Calculated properties

| crystal | space group | functional | energy of mixing from Pd3In and Pd3Pb in the Pm-3m structure [meV/atom] |
|---|---|---|---|
| intermetallic Pd$_{12}$In$_3$Pb | #229 | r²SCAN | 4.507 |